DFT results

* AgSnN (silver tin nitride) [P6₃mc]: DFT-PBE formation energy 0.44 eV/atom